Simulation summary

We ran r2SCAN meta-GGA on a Bi-on-Si substitution (BiSi) in WSi (No. 129) (1 in 16) and found that its substitution energy E_sub is 4.27 eV.
When layered perovskite Sr2VO4 is calculated with r2SCAN meta-GGA, the electronic DOS in a window of about ±0.2 eV centered on the Fermi energy is 0.281 states/eV per atom, the spin polarisation of the electronic states near the Fermi level is 96.90 % and the largest single-site spin moment (m_max) is 0.857 Bohr magnetons.
When the (010) Co5PdNi6 surface (No. 65) (5.2 Å film) is calculated with r2SCAN meta-GGA, the net magnetic moment μ is 1.24 μB per atom.
When the (010) surface of MnFe3Co2 (Cmmm) (17.9 Å film) is calculated with HSE06 hybrid DFT (remark: doubtful: it includes the strain energy of another functional's geometry), the surface energy γ is 2.75 J m-2.
When the (0001) Ag6Al surface (No. 148) (7.0 Å film) is calculated with HSE06 hybrid DFT, the theoretical energy gap is 0.00 eV.
When RbAu2AsS4 (No. 23) is calculated with PBEsol+D3, the electron band mass is 0.58 m₀.
When TiPd5Cu2 (No. 139) is calculated with r2SCAN meta-GGA, the a-axis length is 3.971 Å, the c-axis lattice parameter is 14.22 Å, the D_calc is 10.47 g/cc, the nearest-neighbor distance averaged over all atoms is 2.635 Å and the shortest interatomic distance d_min is 2.606 Å.
When La2FeGa10 (No. 69) is calculated with r2SCAN meta-GGA (remark: not the ground state), the electronic DOS in a window of about ±0.4 eV centered on the Fermi energy is 0.288 states/eV per atom, the spin polarisation of the electronic states near the Fermi level is -19.58 % and the largest single-site spin moment (m_max) is 2.251 Bohr magnetons.
We ran DFT (PBEsol) on a neutral S interstitial in AuCu2GaS4 (I-42m) (32-atom cell, from the pure elements) and found that its formation energy E_f is 1.23 eV.
When the (110) surface of KLiMgO2 (C2/m) (9.5 Å film) is calculated with DFT (PBEsol), the theoretical energy gap is 1.95 eV.
We ran DD-PBE0 on a Bi-on-Te substitution (BiTe) in ordered BeSe0.5Te0.5 (No. 122) (1 in 16) and found that its theoretical largest eigenvalue gap in the neighborhood of the Fermi level is 1.691 eV, its theoretical energy of the lowest unoccupied state relative to the highest occupied state is 0.860 eV, its total spin moment per cell is 1 Bohr magnetons and its largest single-site spin moment (m_max) is 0.261 Bohr magnetons.
When Ca4Ir (No. 141) is calculated with DFT (PBEsol), the electronic DOS in a window of about ±0.4 eV centered on the Fermi energy is 0.594 states/eV per atom.
When Hf4NbN4 (No. 87) is calculated with DFT (PBEsol), the elastic stiffness coefficient c33 is 519.4 GPa, the elastic stiffness coefficient c44 is 123.5 GPa, the Poisson's ratio (Voigt–Reuss–Hill average) is 0.255, the aggregate compressional wave velocity V_P is 5.944 km/s, the transverse sound velocity v_t of the polycrystalline aggregate is 3.410 km/s and the elastic Debye temperature θ_D is 487.8 K.
We ran DFT (PBEsol) on Cu2ZrAs2 (No. 164) and found that its electronic DOS in a window of about ±0.4 eV centered on the Fermi energy is 0.214 states/eV per atom.
When the (11-20) Co3NiCu3 surface (No. 160) (6.2 Å film) is calculated with DFT (PBEsol), the electronic DOS in a window of about ±0.2 eV centered on the Fermi energy is 1.057 states/eV per atom, the spin polarisation of the electronic states near the Fermi level is -64.33 % and the largest single-site spin moment (m_max) is 1.869 Bohr magnetons.
We ran rev-vdW-DF2 on LaCoGe3 (I4mm) and found that its electronic DOS in a window of about ±0.4 eV centered on the Fermi energy is 0.395 states/eV per atom.